DFT results

Q: What does LAK on r2SCAN geometries give for an In atom (with a share of the trapped electrons; neighbours O at 2.09, 2.14 and 2.18 Å; nearest metal In at 2.90 Å; 3.9 Å from the defect) at an O vacancy holding one H (charge -1; as H on metal; the missing O was bonded to 2 Ga and 1 Zn; nearest metals Ga at 1.8 Å, Ga at 1.9 Å, Zn at 2.4 Å, Zn at 3.1 Å and Zn at 3.3 Å) in low-density a-InGaZnO₄ (ρ = 5.24 g/cm³) (remark: such values missed their lab check, which had only other elements; a learned potential made the glass; metals trap two of the electrons, and in HSE06 such forms are almost never as stable as charge +1; the sign means little, as η is near 1)?
A: The quadrupole coupling C_Q of ¹¹⁵In is 438 MHz and the field-gradient asymmetry η is 0.93.

Q: What does HSE06 on r2SCAN geometries give for an In atom (bonded to 6 O at 2.13 to 2.29 Å) in amorphous form of In₂O₃ (defect-free, quenched sample 2) (remark: such values missed their lab check, which had only other elements; a learned potential made the glass)?
A: The quadrupole coupling C_Q of ¹¹⁵In is -213 MHz.

Q: What does HSE06 on r2SCAN geometries give for an In atom (bonded to 5 O; 3.63 Å from the defect) at interstitial H (charge +1; as a hydroxyl; nearest metals Ga at 2.4 Å, In at 2.7 Å, Ga at 2.8 Å, Ga at 3.0 Å and In at 3.2 Å) in In-Ga-O in the amorphous phase (In:Ga at. ratio 2:1) (remark: such values missed their lab check, which had only other elements; a learned potential made the glass)?
A: The quadrupole coupling C_Q of ¹¹⁵In is 269 MHz.

Task: estimate the LAK on r2SCAN geometries result for an In atom (bonded to 6 O; 3.22 Å from the defect) at interstitial H (charge +1; as a hydroxyl; nearest metals In at 2.6 Å, In at 2.6 Å, In at 2.8 Å, In at 2.9 Å and In at 3.1 Å) in amorphous In-Ga-Zn-O (In:Ga:Zn = 3:1:1) (remark: such values missed their lab check, which had only other elements; a learned potential made the glass).
Answer: quadrupole coupling C_Q of ¹¹⁵In 250 MHz

Task: estimate the HSE06 on r2SCAN geometries result for an In atom (bonded to 6 O; 2.63 Å from the defect) at interstitial H (charge -1; as a hydroxyl; nearest metals Zn at 2.5 Å, In at 2.6 Å, In at 2.6 Å, Zn at 2.9 Å and Ga at 3.0 Å) in amorphous In-Ga-Zn-O (In:Ga:Zn = 2:2:1) (remark: such values missed their lab check, which had only other elements; a learned potential made the glass; metals trap two of the electrons, and in HSE06 such forms are almost never as stable as charge +1; includes a lasting rearrangement of the glass).
Answer: quadrupole coupling C_Q of ¹¹⁵In -180 MHz

Q: What does r2SCAN with semicore states give for an In atom (bonded to 5 O at 2.09 to 2.27 Å) in amorphous In-Ga-Zn oxide (In:Ga:Zn = 10:1:1) (defect-free, quenched sample 2) (remark: such values missed their lab check, which had only other elements; a learned potential made the glass)?
A: The quadrupole coupling C_Q of ¹¹⁵In is -138 MHz.

Task: estimate the LAK on r2SCAN geometries result for an In atom (bonded to 6 O; 3.80 Å from the defect) at an O vacancy (charge +2; the missing O was bonded to 1 In and 2 Zn; nearest metals In at 2.4 Å, Zn at 2.4 Å, Zn at 2.7 Å, In at 3.6 Å and In at 3.7 Å) in In-Zn-O in the amorphous phase (In:Zn at. ratio 5:1) (remark: such values missed their lab check, which had only other elements; a learned potential made the glass).
Answer: quadrupole coupling C_Q of ¹¹⁵In -303 MHz

Task: estimate the r2SCAN result for an In atom (bonded to 6 O at 2.11 to 2.41 Å) in amorphous In-Ga-Zn-O (In:Ga:Zn = 1:3:2) (defect-free, quenched sample 5) (remark: such values missed their lab check, which had only other elements; a learned potential made the glass).
Answer: quadrupole coupling C_Q of ¹¹⁵In 214 MHz and field-gradient asymmetry η 0.67

Q: What does r2SCAN give for an In atom (bonded to 6 O; 3.58 Å from the defect) at an O vacancy (charge 0; the missing O was bonded to 1 In, 1 Ga and 1 Zn; nearest metals Ga at 1.5 Å, Zn at 1.6 Å, In at 2.2 Å, Zn at 3.3 Å and Zn at 3.4 Å) in amorphous In-Ga-Zn oxide (In:Ga:Zn = 2:1:2) (remark: such values missed their lab check, which had only other elements; a learned potential made the glass)?
A: The quadrupole coupling C_Q of ¹¹⁵In is -193 MHz and the field-gradient asymmetry η is 0.66.

Q: What does LAK on r2SCAN geometries give for an In atom (bonded to 6 O; 3.84 Å from the defect) at an O vacancy (charge 0; the missing O was bonded to 2 In and 2 Zn; nearest metals Zn at 1.6 Å, In at 1.9 Å, In at 2.2 Å, Zn at 2.4 Å and In at 3.5 Å) in amorphous In-Ga-Zn-O (In:Ga:Zn = 2:1:1) (remark: such values missed their lab check, which had only other elements; a learned potential made the glass)?
A: The quadrupole coupling C_Q of ¹¹⁵In is -102 MHz.

Task: estimate the r2SCAN result for an In atom (with a share of the trapped electrons; neighbours O at 2.10, 2.14, 2.20 and 2.43 Å; nearest metal Zn at 2.76 Å; 3.35 Å from the defect) at an O vacancy holding one H (charge -1; as H on metal; the missing O was bonded to 1 In, 1 Ga and 2 Zn; nearest metals Zn at 1.9 Å, Zn at 1.9 Å, In at 2.5 Å, Ga at 2.9 Å and In at 3.4 Å) in amorphous In-Ga-Zn-O (In:Ga:Zn = 1:1:2) (remark: such values missed their lab check, which had only other elements; a learned potential made the glass; it may ionize in a larger cell; metals trap two of the electrons, and in HSE06 such forms are almost never as stable as charge +1; includes a lasting rearrangement of the glass).
Answer: quadrupole coupling C_Q of ¹¹⁵In -261 MHz and field-gradient asymmetry η 0.52

Task: estimate the r2SCAN with semicore states result for an In atom (bonded to 4 O at 2.04 to 2.13 Å) in amorphous In-Ga-Zn-O (In:Ga:Zn = 4:1:1) (defect-free, quenched sample 1) (remark: such values missed their lab check, which had only other elements; a learned potential made the glass).
Answer: quadrupole coupling C_Q of ¹¹⁵In -285 MHz

Q: What does HSE06 on r2SCAN geometries give for an In atom (bonded to 4 O; 3.77 Å from the defect) at interstitial H (charge +1; as a hydroxyl; nearest metals In at 2.5 Å, In at 2.7 Å, In at 2.7 Å, Zn at 2.8 Å and Zn at 3.0 Å) in amorphous In-Ga-Zn oxide (In:Ga:Zn = 5:1:6) (remark: such values missed their lab check, which had only other elements; a learned potential made the glass)?
A: The quadrupole coupling C_Q of ¹¹⁵In is 324 MHz.

Q: What does LAK on r2SCAN geometries give for an In atom (bonded to 5 O; 3.01 Å from the defect) at interstitial H (charge -1; as a hydroxyl; nearest metals In at 2.6 Å, In at 2.7 Å, In at 3.0 Å, In at 3.0 Å and In at 3.1 Å) in amorphous In-Ga-Zn-O (In:Ga:Zn = 3:1:2) (remark: such values missed their lab check, which had only other elements; a learned potential made the glass; the structure isn't a minimum in HSE06; it may ionize in a larger cell; metals trap two of the electrons, and in HSE06 such forms are almost never as stable as charge +1; includes a lasting rearrangement of the glass)?
A: The quadrupole coupling C_Q of ¹¹⁵In is 175 MHz.

Q: What does HSE06 on r2SCAN geometries give for an In atom (bonded to 5 O; 3.33 Å from the defect) (the higher in coupling of 2 such) at an O vacancy holding one H (charge -1; as H on metal; the missing O was bonded to 2 In, 1 Ga and 1 Zn; nearest metals In at 2.0 Å, Zn at 2.0 Å, Ga at 2.5 Å, In at 2.6 Å and Zn at 3.1 Å) in amorphous In-Ga-Zn-O (In:Ga:Zn = 1:3:6) (remark: such values missed their lab check, which had only other elements; a learned potential made the glass; the structure isn't a minimum in HSE06; metals trap two of the electrons, and in HSE06 such forms are almost never as stable as charge +1; includes a lasting rearrangement of the glass)?
A: The quadrupole coupling C_Q of ¹¹⁵In is 242 MHz.

Q: What does HSE06 on r2SCAN geometries give for an In atom (bonded to 6 O at 2.08 to 2.40 Å) in amorphous In-Ga-Zn-O (In:Ga:Zn = 5:1:3) (defect-free, quenched sample 3) (remark: such values missed their lab check, which had only other elements; a learned potential made the glass)?
A: The quadrupole coupling C_Q of ¹¹⁵In is -286 MHz.